Simulation summary

ωB97M-V/SMD//B3LYP-D4 gives the fourth transition state in the aqueous cleavage of the Si-O bond of Si(OH)F2-OSiH3 (a cluster model of SiO2) by F⁻ (4 further explicit waters, etchant at 1 mol/L, associative path; at this point: H transfer) a Si-O Wiberg bond order (bond to the leaving group) of 0.44, an intrinsic atomic orbital (IAO) charge on the Si center of 1.92 e and an IAO charge on the leaving O of -0.93 e.
ωB97M-V/SMD//B3LYP-D4 gives the second intermediate in the aqueous cleavage of the Si-O bond of Si(OH)3-OSO2OH (a cluster model of SiO2 in sulfuric acid) by HO2⁻ (keeping its O-O bond) (3 further explicit waters, etchant at 1 mol/L, associative path; at this point: adduct) a Si-O Wiberg bond order (bond to the leaving group) of 0.46, an intrinsic atomic orbital (IAO) charge on the Si center of 1.85 e and an IAO charge on the leaving O of -0.97 e.
ωB97M-V/SMD//B3LYP-D4 gives the second intermediate in the aqueous cleavage of the Si-O bond of SiF3-OTi(OH)3 (a cluster model of a silicate of Ti) by acid hydrolysis with H3O⁺ (3 further explicit waters, etchant at 1 mol/L, associative path; at this point: adduct) a Si-O Wiberg bond order (bond to the leaving group) of 0.63, an intrinsic atomic orbital (IAO) charge on the Si center of 2.00 e and an IAO charge on the leaving O of -0.76 e.